1. amorphous 25.4Al2O3·45.1MgO·16.9SiO2·12.5TiO2: HSE06 (remark: a learned potential made the glass) computed gap with tail states 4.63 eV
2. amorphous Ta0.45Si0.4Y0.15O1.075N0.717: HSE06 (remark: a learned potential made the glass) computed gap with tail states 3.45 eV
3. amorphous SiO1.455N0.364: HSE06 (remark: a learned potential made the glass) computed gap with tail states 4.84 eV
4. amorphous Al0.405Si0.375Ta0.12Y0.1O1.315N0.329: HSE06 (remark: a learned potential made the glass) computed gap with tail states 4.29 eV